First-principles data

Crystal  Case  Functional  Remark  Energy of the transition state relative to the gas-phase reactant [eV]
HI(ads) → H(ads) + I(ads) over Mo(110) at 1.8 nm⁻² CH2CHCHCH2 precoverage  surface cell area 1.12 nm²  optB88-vdW//rev-vdW-DF2  the same calculation in rev-vdW-DF2 missed its lab check on clean surfaces' barriers; the layer has a lower arrangement that the search missed; any barrier to entering the layer is left out; the saddle is mainly another motion than the bond's breaking  -0.73
SiCl4* → SiCl3* + Cl* on Co/Si-terminated CoSi(100) with 1.9 (EtCp) per nm² already adsorbed  surface cell area 1.56 nm²  rev-vdW-DF2  this method missed its lab check on clean surfaces' barriers; any barrier to entering the layer is left out; DFT didn't follow the whole path  -0.12